First-principles data

tin-doped InAlP$_2$ (P-4m2) containing 3.4×10²⁰ cm⁻³ of substitutional Sn_In (3.12% of that sublattice), ordered alloy host, periodically repeated neutral impurities of -42m point symmetry, r2SCAN lattice of the dopant-free host by DFT-r2SCAN (remark: not checked against measurements) => mean nearest-neighbor distance of Sn 2.569 Å, displacement of Sn from the lattice site 0.00 Å, mean nearest-neighbor distance of the replaced atom in the undoped host 2.538 Å